Simulation summary

Crystal  Symmetry  Case  Functional  Remark  Result
Ti₂PSe₂  R3̄m  isolated sheet, 1-layer  PBEsol+DMFT  -  highest long-lived on-site d-electron moment in the paramagnetic (PM) phase 0.065 μ_B; largest instantaneous d-shell moment m_inst 1.546 μ_B; quasi-particle mass in units of the bare band mass 1.127
CoNa₂Se₂  Ibam  gold atom occupying a cobalt lattice site, 1 of 6 replaced  PBEsol+DMFT  not the ground state  highest long-lived on-site d-electron moment in the paramagnetic (PM) phase 1.866 μ_B; largest instantaneous d-shell moment m_inst 2.076 μ_B
Sc2IrRhPt2Zn2  P-4m2  -  PBEsol+DMFT  -  highest long-lived on-site d-electron moment in the paramagnetic (PM) phase 0.059 μ_B; largest instantaneous d-shell moment m_inst 1.116 μ_B; quasi-particle mass in units of the bare band mass 1.032
FeCrV  P4/nmm  (100)-oriented surface, 5.7 Å thin film  PBEsol+DMFT  -  highest long-lived on-site d-electron moment in the paramagnetic (PM) phase 2.773 μ_B; largest instantaneous d-shell moment m_inst 3.297 μ_B
SnNiF₆  R3̄  platinum atom occupying a tin lattice site, 1 of 4 replaced  PBEsol+DMFT  -  highest long-lived on-site d-electron moment in the paramagnetic (PM) phase 1.926 μ_B; largest instantaneous d-shell moment m_inst 1.945 μ_B
tetragonal lead titanium oxide  P4mm  hafnium atom occupying a lead lattice site, 1 of 8 replaced  PBEsol+DMFT  doubtful: the result may have an error that comes from the set-up or the analysis  highest long-lived on-site d-electron moment in the paramagnetic (PM) phase 0.041 μ_B; largest instantaneous d-shell moment m_inst 1.156 μ_B
AuMn₂S₄  Fd3̄m  neutral gold antisite on the sulfur site, 28-atom simulation cell  PBEsol+DMFT  -  highest long-lived on-site d-electron moment in the paramagnetic (PM) phase 2.871 μ_B; largest instantaneous d-shell moment m_inst 3.179 μ_B
Ni₄B₄ClF₁₉  C2  -  PBEsol+DMFT  not the ground state  highest long-lived on-site d-electron moment in the paramagnetic (PM) phase 1.936 μ_B; largest instantaneous d-shell moment m_inst 1.952 μ_B
H6Cu3ZnO6Cl2  P-3m1  neutral H vacancy, 36-atom cell  PBEsol+DMFT  -  highest long-lived on-site d-electron moment in the paramagnetic (PM) phase 0.896 μ_B; largest instantaneous d-shell moment m_inst 0.954 μ_B
MoO₂Cl₂ (molybdenum dioxydichloride)  -  hydrogen atom occupying an oxygen lattice site (site 2 of 2) in a sheet, 1 of 8 replaced  PBEsol+DMFT  -  highest long-lived on-site d-electron moment in the paramagnetic (PM) phase 0.804 μ_B; largest instantaneous d-shell moment m_inst 1.714 μ_B
Ba3Ti2O6  I4/mmm  -  PBEsol+DMFT  -  highest long-lived on-site d-electron moment in the paramagnetic (PM) phase 0.277 μ_B; largest instantaneous d-shell moment m_inst 1.304 μ_B; quasi-particle mass in units of the bare band mass 1.418
TiMo2VS8  P3m1  -  PBEsol+DMFT  -  highest long-lived on-site d-electron moment in the paramagnetic (PM) phase 0.495 μ_B; largest instantaneous d-shell moment m_inst 1.819 μ_B
MnY₂Si₂  C2/m  neutral silicon antisite on the manganese site, 30-atom simulation cell  PBEsol+DMFT  -  highest long-lived on-site d-electron moment in the paramagnetic (PM) phase 2.394 μ_B; largest instantaneous d-shell moment m_inst 2.885 μ_B
ferroelectric LN  -  -  PBEsol+DMFT  -  highest long-lived on-site d-electron moment in the paramagnetic (PM) phase 0.019 μ_B; largest instantaneous d-shell moment m_inst 1.359 μ_B
Ba3RuFe2O9  P-3m1  -  PBEsol+DMFT  -  highest long-lived on-site d-electron moment in the paramagnetic (PM) phase 4.015 μ_B; largest instantaneous d-shell moment m_inst 4.147 μ_B
MnAl (manganese aluminum)  Pm3̄m  arsenic atom occupying a manganese lattice site, 1 of 16 replaced  PBEsol+DMFT  -  highest long-lived on-site d-electron moment in the paramagnetic (PM) phase 2.219 μ_B; largest instantaneous d-shell moment m_inst 2.726 μ_B